FeGe53 [F-43m]
functional: r2SCAN meta-GGA
shear modulus of elasticity: 48 GPa
Young's modulus: 118 GPa